r2SCAN+rVV10 gives BeCdAgBS₄ in I4̄ a formation energy of -0.66 eV/atom.